At the r²SCAN+rVV10 level, the reaction Hf-O + NH3 → Hf-NH2 + H-O of one molecule with one Hf-O bond in non-crystalline La₂Hf₂O₇ (at one 2.03 Å bond picked for a low transition state, with the attacked Hf bonded to 6 O, and the leaving O to 1 Hf and 3 La at angles of 87°, 95° and 96° to the bond, at the transition state) (remark: a learned potential made the glass; other bonds change too; the attacked bond doesn't fully break; a higher saddle may lie on the way) shows a partial charge of the attacked hafnium from Bader analysis of 2.59 e, a net Bader charge on the departing O of -1.37 e, a net atomic charge of the molecule's N from Bader analysis of -1.44 e and a Bader charge q(H) of the transferred atom of 0.58 e.